DFT results

Crystal & Symmetry & Case & Theory & Remark & Theoretical E$_{gap}$ [eV] & lab value \\
\hline
RbLiCuAs & P21/m & +1% biaxial strain in the (001) plane & vdW-DF-cx & - & 0.61 & - \\
PtAg$_3$ & Pm$\bar{3}$m & 12 GPa & PBEsol & - & 0.00 & - \\
HfSnPtTe$_6$ & P3m1 & - & SCAN+rVV10 & - & 0.00 & - \\
Pb$_3$CdS$_4$ & Pmm2 & - & HSEsol & - & 0.79 & - \\
ordered SnS$_{0.75}$Te$_{0.25}$ & Amm2 & at the lattice parameters of Pb$_4$S$_3$Te & SCAN & doubtful: the gap is so narrow that the bands may be crossed or inverted & 0.13 & - \\
SrPb4Se4S & Immm & -1% biaxial strain in the (100) plane & HSE06 & - & 1.31 & - \\
kesterite Cu2ZnSiS4 & I-4 & on the lattice of Cu2ZnGeS4 & HSE12s & - & 3.15 & unstrained Cu2ZnSiS4 (α, orthorhombic): band gap = 3.04 eV \\
1T-hafnium diselenide & P$\bar{3}$m1 & - & optPBE-vdW & - & 0.56 & band gap = 1.13 eV (n-type) \\